Simulation summary

tetragonal LaIrPdSb2 (#129) by SevenNet-0 (machine-learned potential) => lowest optical phonon at the zone centre (negative if imaginary) 11.17 cm⁻¹
monoclinic Ta2NbSe4 (#6) by PET-MAD-S 1.6 (machine-learned potential) => lowest optical phonon at the zone centre (negative if imaginary) 59.94 cm⁻¹
orthorhombic ordered Hg0.4Cd0.6Se0.8Te0.2 (#44) by MACE-MPA-0 (machine-learned potential) => lowest optical phonon at the zone centre (negative if imaginary) 20.11 cm⁻¹
tetragonal Mn8Sn (#139) by DFT-PBEsol => lowest optical phonon at the zone centre (negative if imaginary) 102.2 cm⁻¹
orthorhombic ordered AlP0.625Sb0.375 (#38) by PET-OMat-S (machine-learned potential) => lowest optical phonon at the zone centre (negative if imaginary) 49.11 cm⁻¹
TiNbN (P4/nmm) by PET-OMat-S (machine-learned potential) => lowest optical phonon at the zone centre (negative if imaginary) 127.0 cm⁻¹
trigonal polonium (Po) (#154) by DFT (r2SCAN) => lowest optical phonon at the zone centre (negative if imaginary) 56.00 cm⁻¹
RuPtAl (Cmcm) by MACE-MPA-0 (machine-learned potential) => lowest optical phonon at the zone centre (negative if imaginary) 54.27 cm⁻¹